First-principles data

Within r²SCAN with semicore states, an O atom (bonded to 1 Ga and 3 Zn at 1.94 to 2.14 Å) in amorphous Ga-Zn oxide (Ga:Zn = 1:5) (defect-free, quenched sample 6) (remark: such values missed their lab check; a learned potential made the glass) is found to have a quadrupole coupling C_Q of ¹⁷O of 2.18 MHz.
An O atom (bonded to 2 Ga and 1 Zn; to 2 Ga and 2 Zn without the defect; 2.86 Å from the defect) at an O vacancy (charge +2; the missing O was bonded to 2 Ga and 1 Zn; nearest metals Ga at 2.0 Å, Ga at 2.3 Å, Zn at 2.5 Å, Ga at 3.1 Å and Ga at 3.4 Å) in amorphous oxide of Ga and Zn in the atomic ratio 2:1 was studied in HSE06 on r²SCAN geometries (remark: such values missed their lab check; a learned potential made the glass; includes a lasting rearrangement of the glass), where its quadrupole coupling C_Q of ¹⁷O equals 5.05 MHz.
Within r²SCAN with semicore states, an O atom (bonded to 1 In and 3 Zn at 1.94 to 2.16 Å) in In-Ga-Zn oxide (amorphous, 4:1:1 metal atomic ratio) (quenched structure 6, no defects) (remark: such values missed their lab check; a learned potential made the glass) is found to have a quadrupole coupling C_Q of ¹⁷O of 2.49 MHz.
An O atom (bonded to 1 In and 3 Zn; 3.20 Å from the defect) at interstitial H (charge +1; as a hydroxyl; nearest metals Zn at 2.4 Å, In at 2.5 Å, In at 2.6 Å, In at 2.7 Å and In at 3.0 Å) in amorphous In-Ga-Zn oxide (In:Ga:Zn = 5:1:6) was studied in LAK on r²SCAN geometries (remark: such values missed their lab check; a learned potential made the glass; the structure isn't a minimum in HSE06; the sign means little, as η is near 1), where its quadrupole coupling C_Q of ¹⁷O equals 1.76 MHz.
An O atom (bonded to 2 In and 2 Zn at 1.88 to 2.24 Å) in amorphous oxide of In and Zn in the atomic ratio 2:1 (quenched structure 7, no defects) was studied in LAK on r²SCAN geometries (remark: such values missed their lab check; a learned potential made the glass), where its quadrupole coupling C_Q of ¹⁷O equals -1.24 MHz.
An O atom (bonded to 1 In, 1 Ga and 1 Zn at 1.84 to 2.20 Å) in amorphous In-Ga-Zn oxide (In:Ga:Zn = 1:1:4) (defect-free, quenched sample 6) was studied in r²SCAN with semicore states (remark: such values missed their lab check; a learned potential made the glass), where its quadrupole coupling C_Q of ¹⁷O equals 3.76 MHz.
An O atom (bonded to 1 In, 1 Ga and 2 Zn; 2.82 Å from the defect) at an O vacancy holding one H (charge -1; as H on metal; the missing O was bonded to 2 In and 1 Ga; nearest metals Ga at 2.0 Å, In at 2.4 Å, In at 2.4 Å, Zn at 3.1 Å and Ga at 3.1 Å) in In-Ga-Zn oxide (amorphous, 2:1:3 metal atomic ratio) was studied in HSE06 on r²SCAN geometries (remark: such values missed their lab check; a learned potential made the glass; it may ionize in a larger cell; metals trap two of the electrons, and in HSE06 such forms are almost never as stable as charge +1; includes a lasting rearrangement of the glass), where its quadrupole coupling C_Q of ¹⁷O equals -2.55 MHz.
Within r2SCAN meta-GGA, an O atom (neighbours Ga at 1.83 Å (which has 4 O), Zn at 1.91 Å (4 O), Zn at 1.94 Å (3 O); 3.03 Å from the defect) at an O vacancy (charge 0; the missing O was bonded to 1 Ga and 2 Zn; nearest metals Ga at 1.5 Å, Zn at 1.6 Å, Zn at 1.8 Å, Zn at 2.9 Å and Zn at 3.8 Å) in amorphous oxide of Ga and Zn in the atomic ratio 1:1 (remark: such values missed their lab check; a learned potential made the glass) is found to have a quadrupole coupling C_Q of ¹⁷O of 5.52 MHz and a field-gradient asymmetry η of 0.75.
Within HSE06 on r²SCAN geometries, an O atom (bonded to 3 In; 2.44 Å from the defect) at an O vacancy (charge 0; the missing O was bonded to 2 In, 1 Ga and 1 Zn; nearest metals In at 1.4 Å, Ga at 1.7 Å, In at 2.5 Å, Zn at 2.6 Å and In at 3.5 Å) in In-Ga-Zn oxide (amorphous, 10:1:1 metal atomic ratio) (remark: such values missed their lab check; a learned potential made the glass) is found to have a quadrupole coupling C_Q of ¹⁷O of 5.00 MHz.
An O atom (bonded to 1 In and 2 Ga; 3.06 Å from the defect) at an O vacancy holding two H (charge 0; as two H on metals; the missing O was bonded to 2 Ga and 1 Zn; nearest metals Ga at 1.8 Å, Ga at 2.4 Å, Zn at 2.6 Å, Ga at 3.0 Å and Ga at 3.6 Å) in amorphous In-Ga-Zn oxide (In:Ga:Zn = 1:4:1) was studied in LAK on r²SCAN geometries (remark: such values missed their lab check; a learned potential made the glass; includes a lasting rearrangement of the glass), where its quadrupole coupling C_Q of ¹⁷O equals 4.71 MHz.
Within LAK on r²SCAN geometries, an O atom (bonded to 2 In and 2 Zn; 3.89 Å from the defect) at interstitial H (charge -1; as a hydroxyl; nearest metals Zn at 2.4 Å, Zn at 2.5 Å, Zn at 2.5 Å, Zn at 2.5 Å and In at 3.1 Å) in amorphous oxide of In and Zn in the atomic ratio 1:2 (remark: such values missed their lab check; a learned potential made the glass; it may ionize in a larger cell; metals trap two of the electrons, and in HSE06 such forms are almost never as stable as charge +1; includes a lasting rearrangement of the glass) is found to have a quadrupole coupling C_Q of ¹⁷O of 3.70 MHz.
An O atom (bonded to 4 In; 3.77 Å from the defect) at an O vacancy with one H 2.8 Å away (charge -1; as H on metal; the missing O was bonded to 2 In and 1 Zn; the metals nearest to the vacant site are In at 1.8 Å, Zn at 1.9 Å, In at 2.5 Å, Zn at 2.7 Å and In at 3.6 Å) in amorphous oxide of In and Zn in the atomic ratio 5:1 was studied in HSE06 on r²SCAN geometries (remark: such values missed their lab check; a learned potential made the glass; it may ionize in a larger cell; metals trap two of the electrons, and in HSE06 such forms are almost never as stable as charge +1), where its quadrupole coupling C_Q of ¹⁷O equals 2.47 MHz.
Within LAK on r²SCAN geometries, an O atom (bonded to 3 Ga; 3.63 Å from the defect) (the lower in coupling of 2 such) at an O vacancy (charge +2; the missing O was bonded to 3 Ga; nearest metals Ga at 1.7 Å, Ga at 2.1 Å, Ga at 2.8 Å, Ga at 3.1 Å and Ga at 3.6 Å) in am-Ga<sub>2</sub>O<sub>3</sub> (remark: such values missed their lab check; a learned potential made the glass; includes a lasting rearrangement of the glass) is found to have a quadrupole coupling C_Q of ¹⁷O of 5.19 MHz.
An O atom (bonded to 2 In, 1 Ga and 1 Zn; 3.81 Å from the defect) at an O vacancy with one H 3.2 Å away (charge -1; as H on metal; the missing O was bonded to 3 In and 1 Ga; the metals nearest to the vacant site are Zn at 1.4 Å, In at 1.8 Å, In at 2.3 Å, Ga at 3.0 Å and Ga at 3.5 Å) in reduced-density amorphous InGaZnO<sub>4</sub> (ρ = 5.53 g cm⁻³) was studied in LAK on r²SCAN geometries (remark: such values missed their lab check; a learned potential made the glass; metals trap two of the electrons, and in HSE06 such forms are almost never as stable as charge +1; includes a lasting rearrangement of the glass), where its quadrupole coupling C_Q of ¹⁷O equals -1.78 MHz.
An O atom (bonded to 2 In, 1 Ga and 1 Zn; 2.86 Å from the defect) at an O vacancy holding two H (charge 0; as two H on metals; the missing O was bonded to 1 In and 2 Ga; nearest metals Ga at 2.0 Å, Ga at 2.2 Å, In at 2.7 Å, In at 3.4 Å and In at 3.6 Å) in In-Ga-Zn oxide (amorphous, 3:1:1 metal atomic ratio) was studied in r2SCAN meta-GGA (remark: such values missed their lab check; a learned potential made the glass), where its quadrupole coupling C_Q of ¹⁷O equals -2.20 MHz and its field-gradient asymmetry η equals 0.75.
An O atom (bonded to 2 In and 1 Ga; 3.35 Å from the defect) at an O vacancy with one H 2.6 Å away (charge -1; as H on metal; the missing O was bonded to 3 In and 1 Ga; the metals nearest to the vacant site are In at 1.7 Å, Ga at 2.2 Å, In at 2.2 Å, Ga at 2.5 Å and Ga at 3.5 Å) in amorphous In-Ga oxide (In:Ga = 2:1) was studied in LAK on r²SCAN geometries (remark: such values missed their lab check; a learned potential made the glass; metals trap two of the electrons, and in HSE06 such forms are almost never as stable as charge +1), where its quadrupole coupling C_Q of ¹⁷O equals 4.30 MHz.